## Si dangling bond (backed by two Si and one O) with added SH near the interface of SiO2 on Si0.75Ge0.25(001) strained to Si, in the Si0.75Ge0.25, 0.8 Å away from interface 2
HISS results
remark: one site in one model; the site was built around H, so may be tight; a lower structure may be missing; not checked against measurements
passivation reaction energy (negative if exothermic) exchanging atoms with orthorhombic S8 and H2 molecules (Fermi level at mid-gap of Si0.75Ge0.25): -0.16 eV
passivation energy E_pass (H2S in, 1/2 H2 out, negative = exothermic) at midgap Fermi level of Si0.75Ge0.25: 0.33 eV